First-principles data

Formula & Symmetry & System & Method & Remark & Energy of formation [eV/atom] & lab value \\
\hline
ScMnO3 (scandium manganese oxide) & P63/mmc & - & PBEsol & - & -2.66 & - \\
KBiHf2O6 (potassium bismuth hafnium oxide) & P4/mmm & - & PBEsol & doubtful & -2.63 & - \\
carborundum & P63/mmc & - & PBEsol & - & 0.44 & SiC (β, cubic, F-43m): formation enthalpy = -65.3 kJ/mol (298 K) \\
ordered CdS0.5Se0.5 & Cc & - & SevenNet-0 (machine-learned potential) & - & -0.63 & - \\
hafnium pentatelluride & Cmcm & - & PET-MAD-S 1.6 (machine-learned potential) & doubtful: it includes the strain energy of another functional's geometry & -0.51 & - \\
Cs2NiF5 (cesium nickel fluoride) & C2/m & - & PBE+U & - & -2.54 & - \\
Mg2Zn & P-62m & - & revPBE & - & -0.02 & - \\
Sc3C2Br & P-3m1 & - & WC & - & -0.99 & - \\
ordered SrHf0.5Ti0.5O3 & Amm2 & initial symmetry: Cm (No. 8) & SevenNet-0 (machine-learned potential) & - & -3.28 & - \\
rutile-type zirconium(IV) oxide & - & - & LAK & doubtful: it includes the strain energy of another functional's geometry & -3.77 & ZrO2 (monoclinic, P21/c): formation enthalpy = -263.1 kcal/mol (298 K) \\
CaAlSiH & P3m1 & - & rVV10 & - & -0.42 & - \\
Pt4S3Se3Te2 & Pm & - & TPSS & doubtful: it includes the strain energy of another functional's geometry & -0.27 & - \\
MoTaN2 (molybdenum tantalum nitride) & Pnnm & - & r²SCAN & doubtful: it includes the strain energy of another functional's geometry & -0.84 & - \\
ordered Ta0.5Nb0.5P & P-6 & - & PBEsol & - & -0.44 & - \\
La2Y3LuO9 (lanthanum yttrium lutetium oxide) & Cm & - & PBE & - & -3.48 & - \\
Ti-Ta-Co-Al compound TiTaCo3Al3 & Pmm2 & - & PBEsol & - & -0.22 & - \\